DFT results

crystal  space group  system  functional  result  observed
tetragonal ordered KTa0.5Nb0.5O3  No. 123  -  GW (G0W0@PBE)  calculated band gap 2.85 eV  KTa0.5Nb0.5O3 (alloy): band gap = 3.6 eV
orthorhombic ordered TaW0.5Mo0.5Se4  No. 25  neutral selenium monovacancy (V_Se) (next to 2 Mo and 1 Ta), supercell size: 24 atoms  PBE+D3(BJ)  average nearest-neighbor outward relaxation at the defect site -0.111 Å; max. displacement of host atoms 0.145 Å  -